| Formula | Space group | Case | lab value | Functional | Remark | Result |
|---|---|---|---|---|---|---|
| Cu2RhTi | #139 | - | - | DFT-PBEsol | - | density of states within about 0.2 eV of the Fermi level 0.415 states/eV per atom; mean Fermi velocity 3.898 10⁵ m/s |
| Ni | - | (110) surface, 4.9 Å film | Ni (Fm-3m): mean surface energy = 1.9 J/m² | DFT (r2SCAN) | doubtful: it includes the strain energy of another functional's geometry | surface energy 2.6 J/m2 |
| Sn4S5 | #87 | - | - | MACE-MPA-0 (machine-learned potential) | - | elastic constant C44 12.89 GPa; Poisson's ratio (Hill average) 0.337; longitudinal speed of sound in a polycrystal 3.997 km/s; transverse speed of sound in a polycrystal 1.984 km/s; elastic Debye temperature 227.2 K |
| MgZn4 | C2/m | - | - | DFT (LDA) | doubtful | density of states within about 0.4 eV of the Fermi level 0.300 states/eV per atom |
| orthorhombic Cu2GeSe3 | #44 | point defect Zn_Cu, 10% Zn | - | DFT (r2SCAN) | - | density of states within about 0.4 eV of the Fermi level 0.158 states/eV per atom |
| Al2ZnCu2 | #59 | - | - | DFT (r2SCAN) | - | density of states within about 0.4 eV of the Fermi level 0.249 states/eV per atom |
| Ga4SeS3 | C2/m | - | - | HSE06+D3 | - | theoretical band gap 2.5 eV |
| AlTa2C MAX phase | #194 | point defect As_Al, 1 in 8 | - | DFT (r2SCAN) | doubtful | substitution energy 1.1 eV |
| In2V3HfC2 | #156 | point defect Ti_V (site 3 of 3), 1 in 12 | - | DFT (r2SCAN) | - | substitution energy -0.9 eV |
| AlCrGaInO6 | #146 | - | - | r²SCAN+SOC | - | largest spin moment on one atom 2.841 μB; largest orbital moment on one atom, in size 0.025 μB |
| HfY2N3 | #139 | (001) surface, 14.1 Å film | - | DFT-PBEsol | - | surface energy 1.1 J/m2 |
| W8Nb | #139 | (100) surface, 19.0 Å film | - | HSE12 | - | work function 4.4 eV |
| 2H-CuYO2 | #194 | point defect Ir_Cu, 25% Ir | - | r²SCAN+SOC | doubtful: the moment doesn't fit the electron count, so bands are partly filled on this k-mesh | net spin moment of the cell 1.167 μB; largest spin moment on one atom 0.991 μB; largest orbital moment on one atom, in size 0.799 μB |
| InWO4 | #65 | - | - | DFT (r2SCAN) | - | volume 12 Å³/atom |
| CuCd2GaTeS3 | Cm | - | - | HSE12s | - | theoretical band gap 1.9 eV |
| ordered K0.5Rb0.5AgO2 | #38 | - | - | DFT-PBEsol | - | theoretical band gap 1.0 eV |
| MnSb2O6 | P-31m | - | - | PBEsol+DMFT | - | largest lasting moment of a d shell in the paramagnet 4.886 μB; largest instantaneous moment of a d shell 4.897 μB |
| SnCdK2S4 | #5 | (100) surface, 7.1 Å film | - | HISS | - | electron affinity 3.2 eV |
| ordered In0.5Ga0.5S0.125Se0.875 | #1 | point defect S_Se^{0} (site 1 of 7), 32-atom cell, from the pure elements | - | HSE06+D3(BJ) | doubtful: it includes the strain energy of another functional's geometry | formation energy -0.1 eV |
| Cu3Pt2 | #84 | point defect Au_Pt, 1 in 12 | - | DFT (LDA) | - | density of states within about 0.4 eV of the Fermi level 0.582 states/eV per atom |
| SrHOBr | #12 | point defect S_O, 1 in 8 | - | DD-RSH-CAM | - | theoretical widest gap near the Fermi level 6.861 eV; theoretical gap between filled and empty levels 6.861 eV |
| Ag2Co2Ru5Nb3 | #6 | point defect Nb_Co^{0} (next to 1 Co, 4 Nb and 7 Ru), 24-atom cell | - | DFT-PBEsol | - | density of states within about 0.4 eV of the Fermi level 0.846 states/eV per atom; net spin moment of the cell 0.000 μB; largest spin moment on one atom 0.000 μB |
| NbZr3Te8 | #166 | point defect Sb_Nb, 1 in 4 | - | r²SCAN+D3(BJ) | - | density of states within about 0.4 eV of the Fermi level 0.396 states/eV per atom |
| Ti5TaO12 | #12 | point defect V_Ti^{0} (site 3 of 3), 36-atom cell, from the pure elements | - | hybrid DFT (HSE06) | doubtful: it includes the strain energy of another functional's geometry | formation energy 10.7 eV |
| Al2InNi3 | #123 | (101) surface, 11.1 Å film | - | r²SCAN+rVV10 | - | work function 4.3 eV |
| Mo4Nb3 | #148 | point defect W_Nb, 1 in 12 | - | DFT (r2SCAN) | - | density of states within about 0.4 eV of the Fermi level 0.561 states/eV per atom |
| HgCd2Te3 | #44 | (010) surface, 13.8 Å film | - | DFT (r2SCAN) | - | electron affinity 4.1 eV |
| Al3Fe2 | #139 | - | - | MEAM (force field) | - | volume 13 Å³/atom |
| HfK2H6 | #189 | - | - | DFT (r2SCAN) | - | theoretical band gap 4.3 eV |
| In2Cs2As2S | - | (110) film, about 12 Å thick (on the ordered crystal's own axes) | - | SCAN+rVV10 | - | electron affinity 2.2 eV |
| Mn2MgCl6 | #12 | - | - | DFT (LDA) | not the ground state | largest spin moment on one atom 4.781 μB |
| In5Ti2 | - | (100) film, about 10 Å thick, with Cd for the outermost In | - | PBEsol+DMFT | - | largest lasting moment of a d shell in the paramagnet 0.854 μB; largest instantaneous moment of a d shell 1.883 μB; mass enhancement of the quasiparticles 1.512 |